According to PBEsol ΔSCF on r²SCAN+rVV10 geometries, a surface Ga atom (bonded to 5 O, and to O of the adsorbate; 1.8 Å below the adsorbate-free surface's top heavy atom) beside reacted acetylacetone (enol) (split into C5H7O2 (on Ga) and H (on O)) on hydroxylated β-Ga2O3(010), with 5.8 terminal OH and 5.8 bridging OH per nm² (coverage 0.73 per nm²) (remark: its lab check passed, but had no case like this; other products may be lower) has a Ga 2p3/2 core-level shift with respect to the substrate line of -0.10 eV.
According to HSE06 ΔSCF on r²SCAN+rVV10 geometries, a Ga atom (in C12H31GaN3; bonded to 3 N, and to O of the surface) of reacted Ga(NEt2)3 (turned into C12H31GaN3 (with H from the slab, on O)) on (101)-oriented α-cristobalite SiO2 with a single-silanol surface concentration of 4.9 × 10¹⁴ cm⁻² (adsorption density 0.61 nm⁻²) (remark: not checked against measurements; other products may be lower) has a core-level Ga 2p3/2 binding-energy shift (relative to Ga bonded to 3 N in gaseous Ga(NEt2)3) of 0.51 eV.